Crystal, System, Theory, Remark, Core-level Zn 2p binding-energy shift (relative to its element's mean in the defect-free film) [eV]
amorphous InGaZnO4 of low density (4.75 g/cm³), "Zn atom (neighbours O at 1.94, 1.96 and 1.98 Å; H at 1.64 Å; nearest metal Zn at 2.85 Å; 1.64 Å from the defect) at interstitial H (charge -1; as H on metal; nearest metals Zn at 1.6 Å, In at 2.1 Å, Zn at 2.1 Å, Ga at 3.0 Å and In at 3.2 Å)", r2SCAN ΔSCF, "not checked against measurements; a learned potential made the glass; usually not the lowest form at this charge; without the cell's charged background, about 0.2 eV higher per unit of positive charge", -0.27